Calculated properties

B4 magnesia, pressurized to 3 GPa by SCAN → electron effective mass m* 0.38 mₑ
LuInGa2O6 (R3, rhombohedral) by DFT-PBEsol → electron effective mass m* 0.24 mₑ
GaAlO3 (Cm, monoclinic), -2.4% biaxial strain in (100), no Poisson relaxation by DFT-PBEsol → electron effective mass m* 0.33 mₑ
GeSi2N4 (R3m), -1.2% uniaxial strain along [1-100] by DFT-PBE → electron effective mass m* 0.37 mₑ